Crystal  Symmetry  Case  Functional  Remark  Result
hexagonal HfB2  -  uniaxially strained by +2% along [1-100]  DFT-HSE06  -  density of states within about 0.2 eV of the Fermi level 0.090 states/eV per atom; energy relative to the unstrained cell 7.111 meV/atom; uniaxial stress, positive in tension 11.44 GPa
Sr2AuZn  Amm2  -  HISS+SOC  -  density of states within about 0.2 eV of the Fermi level 0.537 states/eV per atom; mean Fermi velocity 4.675 10⁵ m/s
Ga2Te3  R-3m  -  DFT-HSE06  -  density of states within about 0.2 eV of the Fermi level 0.260 states/eV per atom
Y3NiAg2  P4/mmm  -  WC  -  density of states within about 0.2 eV of the Fermi level 0.735 states/eV per atom
AuIn2  P4/nmm  -  DFT (LDA)  -  density of states within about 0.2 eV of the Fermi level 0.368 states/eV per atom
LaAgAl6  P4/mmm  on the lattice of SrAgAl6  DFT-r2SCAN  -  density of states within about 0.2 eV of the Fermi level 0.299 states/eV per atom
LaAgSi  I41md  in the unit cell of LaZnSi  optB88-vdW  -  density of states within about 0.2 eV of the Fermi level 0.784 states/eV per atom
Ta6PtAg  Pm-3  -  mBEEF  doubtful: the average over energy may be far from the value at the Fermi level itself, and can even change the other way  density of states within about 0.2 eV of the Fermi level 1.047 states/eV per atom
HfPt4  I4/m  -  AM05  -  density of states within about 0.2 eV of the Fermi level 0.998 states/eV per atom
TiCoCuAl  Pmmm  -  DFT-r2SCAN  -  density of states within about 0.2 eV of the Fermi level 0.722 states/eV per atom; mean Fermi velocity 3.426 10⁵ m/s
NbPtAl2  P4/mmm  +1.5% uniaxial strain along [001]  optB88-vdW  -  density of states within about 0.2 eV of the Fermi level 0.460 states/eV per atom; mean Fermi velocity 4.347 10⁵ m/s; uniaxial stress, positive in tension 0.703 GPa
CaHf2Pt2  I4/mmm  -  DFT-PBEsol  -  density of states within about 0.2 eV of the Fermi level 0.532 states/eV per atom; shear modulus (Hill average) 40.66 GPa; Young's modulus (Hill average) 109.7 GPa; elastic constant C11 189.9 GPa; elastic constant C12 81.09 GPa; elastic constant C13 96.59 GPa